{"formula": "3C-silicon carbide", "case": "B_C-B_C, 3C polytype, charge +1, spin 1/2, about Cs symmetry, nucleus: Si with 2 C at 1.83 to 1.84 Å and 2 B at 1.98 Å, 1.98 Å from the atom with the most spin", "xc": "r2SCAN on HSE06 geometries", "remark": "probably depends on the cell's size", "net spin within the atom's Voronoi cell [electrons]": 0.001}